Simulation summary

r2SCAN+rVV10 with HSE06 band edges run on thallium dysprosium selenide (TlDySe2) in R-3m, Tl_Se (remark: further charges may be stable; 4f levels left out) finished: acceptor ionization energy (0/-) = 0.95 eV, transition level ε(0/-) measured down from the CBM = 0.75 eV, transition level ε(-/2-) measured from the VBM = 1.04 eV, transition level ε(-/2-) measured down from the CBM = 0.66 eV, transition level ε(2-/3-) measured from the VBM = 1.24 eV, transition level ε(2-/3-) measured down from the CBM = 0.46 eV
HSE06 run on gamma-TaON, C_N, on the 4i (0.26, 0, 0.15) site (remark: further charges may be stable) finished: transition level ε(3+/-) measured from the VBM = 1.51 eV, transition level ε(3+/-) measured down from the CBM = 1.87 eV
HSE06 run on CdInAsS in R3m, Ni_In finished: acceptor ionization energy (0/-) = 0.26 eV, transition level ε(0/-) measured down from the CBM = 0.65 eV
r2SCAN with HSE06 band edges run on Ag2Ga2TeS3 in C2, Mg_Ga finished: acceptor ionization energy (0/-) = 0.10 eV, transition level ε(0/-) measured down from the CBM = 1.82 eV